First-principles data

## monoclinic InHgCsSe$_3$ (C2/c)
r2SCAN results
average volume per atom: 34.0 Å³/atom

## RaTcO3 (R-3m)
r2SCAN results
maximum local magnetic moment: 1.42 μ_B
net magnetization: 0.00 T